Computed values

## amorphous In-Ga-Zn-O (In:Ga:Zn = 4:2:3), O atom (neighbours In at 2.10 Å (which has 5 O), In at 2.15 Å (5 O), In at 2.21 Å (5 O), In at 2.52 Å (6 O); 2.56 Å from the defect) at an O vacancy (charge 0; the missing O was bonded to 3 In; nearest metals In at 1.5 Å, In at 2.1 Å, In at 2.5 Å, Zn at 2.8 Å and Zn at 3.3 Å)
r²SCAN results
remark: not checked against measurements; a learned potential made the glass; with the core hole its sign may differ
initial-state O 1s binding energy relative to the average for oxygen in the defect-free film: -0.35 eV
defect-induced initial-state shift in the O 1s binding energy of the same atom: 0.37 eV

## In2O3 in the amorphous state, O atom (bonded to 3 In; 3.07 Å from the defect) (the lower in shift of 2 such) at an O vacancy holding one H (charge +1; as H on metal; the missing O was bonded to 4 In; nearest metals In at 1.9 Å, In at 2.2 Å, In at 2.3 Å, In at 2.5 Å and In at 3.7 Å)
r²SCAN results
remark: not checked against measurements; a learned potential made the glass; without the cell's charged background, about 0.2 eV higher per unit of positive charge; with the core hole its sign may differ
initial-state O 1s binding energy relative to the average for oxygen in the defect-free film: -0.15 eV
defect-induced initial-state shift in the O 1s binding energy of the same atom: 0.11 eV

## amorphous In-Ga-Zn oxide (In:Ga:Zn = 2:3:1), O atom (bonded to 1 In and 2 Ga; 3.78 Å from the defect) at interstitial H (charge -1; as H on metal; nearest metals Zn at 1.6 Å, Ga at 2.6 Å, Ga at 2.7 Å, Ga at 3.1 Å and Ga at 3.1 Å)
r²SCAN results
remark: not checked against measurements; a learned potential made the glass; usually not the lowest form at this charge; without the cell's charged background, about 0.2 eV higher per unit of positive charge; with the core hole its sign may differ
initial-state O 1s binding energy relative to the average for oxygen in the defect-free film: 0.29 eV
defect-induced initial-state shift in the O 1s binding energy of the same atom: -0.15 eV

## a-InZnO (In:Zn = 1:5), O atom (bonded to 1 In and 3 Zn; 2.73 Å from the defect) at an O vacancy holding two H (charge 0; as two H on metals; the missing O was bonded to 3 In; nearest metals In at 2.0 Å, In at 2.3 Å, In at 2.8 Å, Zn at 3.5 Å and Zn at 3.6 Å)
r²SCAN results
remark: not checked against measurements; a learned potential made the glass; with the core hole its sign may differ
initial-state O 1s binding energy relative to the average for oxygen in the defect-free film: 0.29 eV
defect-induced initial-state shift in the O 1s binding energy of the same atom: -0.02 eV